Simulation summary

## Y6CrBi2 (P-62m)
r²SCAN with spin–orbit coupling results
orbital moments (spins along c, Cr): -0.020 μB
orbital moments (spins along c, Bi): 0.006 μB
orbital moments (spins along a, Cr): -0.027 μB
orbital moments (spins along a, Bi): 0.008 μB

## NdGa<sub>2</sub>(0001)/BP(111)B interface
r²SCAN+rVV10 results
remark: this method failed a lab check: work of separation
work of separation: 2.73 J/m²

## BaAu4Al4 (I4/m), 197Au Mössbauer spectrum
r²SCAN results
quadrupole splitting (Au): 3.61 mm/s
field gradient Vzz (Au): 33.7 ×10²¹ V/m²
field gradient's asymmetry (Au): 0.24

## Ir3ErB2 (P6/mmm)
HSE results
undoped Seebeck coefficient (a, 300 K): -2 μV/K
undoped Seebeck coefficient (a, 600 K): -5 μV/K
undoped Seebeck coefficient (a, 900 K): -9 μV/K
undoped Seebeck coefficient (c, 300 K): -7 μV/K
undoped Seebeck coefficient (c, 600 K): -12 μV/K
undoped Seebeck coefficient (c, 900 K): -17 μV/K

## zinc iodate (P2<sub>1</sub>, #4)
r²SCAN results
rms displacement along one axis at 0 K (Zn): 0.046 Å
rms displacement along one axis at 0 K (I): 0.036 Å
rms displacement along one axis at 0 K (O): 0.065 Å

## SrAuScS3 (P21/m)
r²SCAN results
quadrupole coupling size (Au): 338 MHz
highest NQR line (Au): 172 MHz

## VNiRhIr (Pmmm, #47)
r²SCAN with spin–orbit coupling results
magnetic anisotropy constant: 0.21 MJ/m³
magnetic anisotropy energy: 0.022 meV per magnetic atom

## Lu2Co7 (R-3m)
r²SCAN results
states at the Fermi level per eV per atom of its element (Lu 5d): 0.40
states at the Fermi level per eV per atom of its element (Lu 4f): 0.005
states at the Fermi level per eV per atom of its element (Co 3d): 0.76

## Hf4CuAu (P4/mmm), 197Au Mössbauer spectrum
r²SCAN results
quadrupole splitting (Au): -2.23 mm/s
field gradient Vzz (Au): -21.1 ×10²¹ V/m²
field gradient's asymmetry (Au): 0.00

## MnFe<sub>14</sub>Si (Cmmm, #65)
r²SCAN with spin–orbit coupling results
orbital moments (spins along c, Mn): 0.005 μB
orbital moments (spins along b, Mn): 0.002 μB

## Bi<sub>0.53</sub>Pb<sub>0.33</sub>Ta<sub>0.14</sub>O<sub>1.48</sub> glass
r²SCAN results
remark: a learned potential made the glass
static dielectric constant: 25.143

## Ca<sub>2</sub>IrSi<sub>3</sub> (Fmmm, #69), Ir-193 Mossbauer data
r²SCAN results
quadrupole splitting (Ir): 5.78 mm/s
field gradient Vzz (Ir): 37.5 ×10²¹ V/m²
field gradient's asymmetry (Ir): 0.01

## Nb2AuCuS4 (P-3m1), recoil-free γ-ray resonance absorption by gold-197
r²SCAN results
quadrupole splitting (Au): -4.31 mm/s
field gradient Vzz (Au): -40.7 ×10²¹ V/m²
field gradient's asymmetry (Au): 0.00

## Cu2MoS4 (P-42m), Cl on S's site
DD-RSH-CAM results
transition level above valence band (0/-1): 2.13 eV
transition level below conduction band (0/-1): 0.14 eV

## YMgSi (P-62m, #189)
r²SCAN results
field gradient Vzz (Y): 3.13 ×10²¹ V/m²
field gradient's asymmetry (Y): 0.30
field gradient Vzz (Mg): 0.56 ×10²¹ V/m²
field gradient's asymmetry (Mg): 0.76
quadrupole coupling size (Mg): 2.67 MHz
highest NQR line (Mg): 0.736 MHz

## sodium metathioantimonite (C2/m, #12)
r²SCAN shifted to the HSE06 gap results
onset of direct absorption at 10 per μm: 1.13 eV
direct absorption at 589 nm: 34 per μm

## TeSe (P1), Br on Se's site, site 1a at 0.5 0.23 0.68
HSE results
remark: further charges may be stable
transition level above valence band (+1/0): 0.75 eV
transition level below conduction band (+1/0): 0.27 eV

## layered perovskite distrontium titanate, Cl at the O position (Cl<sub>O</sub>), 4e site at (0, 0, 0.16), most favorable growth conditions for the defect
r²SCAN with HSE06 band edges results
remark: further charges may be stable
formation energy with Fermi level in mid gap: -0.80 eV

## YMgCu (C2/m, #12)
r²SCAN results
mean Bader charge (Mg): 0.83 e

## SrAuCd (Pnma)
r²SCAN results
field gradient Vzz (Au): 20.5 ×10²¹ V/m²
field gradient's asymmetry (Au): 0.79

## La2Ag3AuGa4 (P-4m2)
r²SCAN results
field gradient Vzz (Au): -5.18 ×10²¹ V/m²
field gradient's asymmetry (Au): 0.00

## Ni<sub>9</sub>CuSn<sub>2</sub> (P4/mmm, #123)
r²SCAN with spin–orbit coupling results
orbital moments (spins along c, Sn): 0.002 μB
orbital moments (spins along a, Sn): 0.001 μB

## MnNi<sub>6</sub>Ir (P4/mmm, #123)
r²SCAN results
quadrupole coupling size (Ir): 69.7 MHz
highest NQR line (Ir): 34.8 MHz

## CaFe2O4-type BaLa<sub>2</sub>O<sub>4</sub>, hole-type charge carriers
r²SCAN with spin–orbit coupling results
highest power factor over relaxation time (300 K): 7.7 ×10¹⁰ W/(m K² s)
highest power factor over relaxation time (600 K): 13 ×10¹⁰ W/(m K² s)
highest power factor over relaxation time (900 K): 14 ×10¹⁰ W/(m K² s)

## trihafnium tetranitride (C2/m, #12), Nb at the Hf position (Nb<sub>Hf</sub>), 4i site, fractional coordinates 0.23, 0, 0.73, growth regime where this defect forms most readily
r²SCAN with HSE06 band edges results
remark: further charges may be stable
formation energy with Fermi level at valence band top (charge +1): -1.36 eV
formation energy with Fermi level at valence band top (charge 0): 0.52 eV

## CaWO4 (I41/a), interstitial W, in the growth that favours it most
r²SCAN with HSE06 band edges results
remark: further charges may be stable
formation energy with Fermi level at valence band top (charge +1): 0.65 eV

## orthorhombic dicalcium stannide, N at the Sn position (N<sub>Sn</sub>)
DD-RSH-CAM results
transition level above valence band (+1/0): 0.12 eV
transition level below conduction band (+1/0): 0.20 eV

## AgAuCr<sub>2</sub>Se<sub>4</sub> (P-6m2, #187), Au-197 Mossbauer data
r²SCAN results
quadrupole splitting (Au): -4.41 mm/s
field gradient Vzz (Au): -41.6 ×10²¹ V/m²
field gradient's asymmetry (Au): 0.00

## LaCu<sub>7</sub>O<sub>12</sub> (Im-3, #204), at 300 kelvin
r²SCAN results
median free path (heat carriers): 120 nm
median speed (heat carriers): 3.6 km/s
median lifetime (heat carriers): 23 ps

## Cs<sub>3</sub>Fe<sub>2</sub>F<sub>9</sub> (P6<sub>3</sub>/mmc, #194)
r²SCAN with spin–orbit coupling results
orbital moments (spins along c, Fe): 0.013 μB
orbital moments (spins along a, Fe): 0.012 μB

## Nb<sub>2</sub>Co<sub>2</sub>GaBi (I-42d, #122)
HSE06 with spin–orbit coupling results
undoped conductivity over relaxation time (a, 600 K): 4.1e-05 ×10¹⁸ per Ω m s
undoped conductivity over relaxation time (a, 900 K): 0.0052 ×10¹⁸ per Ω m s
undoped conductivity over relaxation time (c, 600 K): 2.9e-05 ×10¹⁸ per Ω m s
undoped conductivity over relaxation time (c, 900 K): 0.0037 ×10¹⁸ per Ω m s

## K<sub>4</sub>Au<sub>6</sub>S<sub>5</sub> (P-62c, #190)
r²SCAN+rVV10 results
field gradient Vzz (Au): -50.0 ×10²¹ V/m²
field gradient's asymmetry (Au): 0.23
quadrupole coupling size (Au): 661 MHz
highest NQR line (Au): 333 MHz